Computed values

We ran r2SCAN+rVV10 on C$_{13}$H$_{9}$Cl$_{2}$N$_{5}$OS$_{2}$ (space group P$\bar{1}$, triclinic) and found that its average volume of carbon atoms by Bader partitioning is 9.1 Å3, its average volume of hydrogen atoms by Bader partitioning is 6.0 Å3, its average volume of oxygen atoms by Bader partitioning is 17.5 Å3, its average volume of nitrogen atoms by Bader partitioning is 14.1 Å3, its average volume of sulfur atoms by Bader partitioning is 24.9 Å3 and its average volume of chlorine atoms by Bader partitioning is 30.0 Å3.

When Zn$_{5}$Co$_{5}$Y$_{2}$ (space group Pmmm, orthorhombic) is calculated with r2SCAN, the average volume of yttrium atoms by Bader partitioning is 15.2 Å3, the average volume of cobalt atoms by Bader partitioning is 15.3 Å3 and the average volume of zinc atoms by Bader partitioning is 14.6 Å3.

When strontium digallide (SrGa$_{2}$) (space group Imma, orthorhombic) is calculated with r2SCAN, the average volume of strontium atoms by Bader partitioning is 19.8 Å3 and the average volume of gallium atoms by Bader partitioning is 25.2 Å3.

We ran r2SCAN+rVV10 on La$_{8}$Sb$_{3}$Te$_{4}$Se (space group R$\bar{3}$m, rhombohedral) and found that its average volume of lanthanum atoms by Bader partitioning is 24.6 Å3, its average volume of antimony atoms by Bader partitioning is 43.4 Å3, its average volume of tellurium atoms by Bader partitioning is 43.3 Å3 and its average volume of selenium atoms by Bader partitioning is 35.6 Å3.

We ran r2SCAN+rVV10 on Cs3RbK2Cl6 (space group C2/m) and found that its average volume of cesium atoms by Bader partitioning is 39.1 Å3, its average volume of rubidium atoms by Bader partitioning is 28.6 Å3, its average volume of potassium atoms by Bader partitioning is 22.2 Å3 and its average volume of chlorine atoms by Bader partitioning is 39.6 Å3.

We ran r2SCAN on Cu$_{10}$MgLa (space group Pmmm, orthorhombic) and found that its average volume of lanthanum atoms by Bader partitioning is 20.6 Å3, its average volume of magnesium atoms by Bader partitioning is 6.7 Å3 and its average volume of copper atoms by Bader partitioning is 14.7 Å3.

When MnMoSc (space group Imma, orthorhombic) is calculated with r2SCAN, the average volume of scandium atoms by Bader partitioning is 11.6 Å3, the average volume of molybdenum atoms by Bader partitioning is 22.2 Å3 and the average volume of manganese atoms by Bader partitioning is 17.0 Å3.

When FrHgSbTe3 (space group P21/m) is calculated with r2SCAN+rVV10, the average volume of francium atoms by Bader partitioning is 44.2 Å3, the average volume of mercury atoms by Bader partitioning is 26.6 Å3, the average volume of antimony atoms by Bader partitioning is 25.3 Å3 and the average volume of tellurium atoms by Bader partitioning is 43.5 Å3.